Compound & Symmetry & Case & Theory & Result \\
\hline
Mg7Ge2Bi2 & Fd-3m & temperature: 300 & Boltzmann equation in PET-MAD, on a structure that the potential relaxed and DFT didn't & mean lattice thermal conductivity at 300 K by the Boltzmann equation in a learned potential 1.10 W/(m K); lattice thermal conductivity in its best direction at 300 K by the Boltzmann equation in a learned potential 1.10 W/(m K); lattice thermal conductivity in its worst direction at 300 K by the Boltzmann equation in a learned potential 1.10 W/(m K); ratio of the best direction's lattice thermal conductivity to the worst's at 300 K by the Boltzmann equation in a learned potential 1.00; mean lattice thermal conductivity with one isotope of each element at 300 K by the Boltzmann equation in a learned potential 1.11 W/(m K); mean width of the phonons, as a share of their frequency, at 300 K by the Boltzmann equation in a learned potential 5.46 % \\
Ti$_2$ScB$_6$ & P6/mmm, no. 191 & (11$\bar{2}$1) surface & r2SCAN & surface energy 2.99 J/m2 \\